Co, (0001) film, about 10 Å thick, with Rh for the outermost Co by GGA-PBEsol => spin polarisation near the Fermi level -18.14 %, maximum atom-resolved spin moment 1.716 μB
ordered Cd0.5Hg0.5Te in I-42d, (110) face, 9.2 Å thick film by HISS => calculated Eg (direct) 1.936 eV
intermetallic Ba2Ca3Ag2 in C2/m by HSE06 (remark: doubtful: it includes the strain energy of another functional's geometry) => formation energy per atom -0.15 eV atom⁻¹
ordered InTe0.5S0.5 in R3m, 2D sheet, 3 monolayers by LDA (remark: doubtful: the gap is so narrow that the bands may be crossed or inverted) => calculated bandgap energy 0.09 eV
KGeF3, (100) film, about 14 Å thick (on the ordered crystal's own axes), with Rb for the outermost K by HSE06 => calculated bandgap energy 4.48 eV
intermetallic ScHf2Zn9 in C2/m, (100) face, 8.4 Å thick film by HSE06 (remark: doubtful: it includes the strain energy of another functional's geometry) => surface energy 1.49 J/m2
M-type GdTaO4 in C2/c, Ti substituting for Ta, 1 in 4 by HSE06 => calculated widest gap in the density of states around EF 4.286 eV, calculated gap between the highest occupied and lowest unoccupied levels 0.380 eV, net spin magnetization integrated over the cell 27 μB, maximum atom-resolved spin moment 6.935 μB
ordered Ta2W2.5Mo0.5 in P4/mmm by r²SCAN => DOS within ~0.2 eV of EF 0.533 states/eV per atom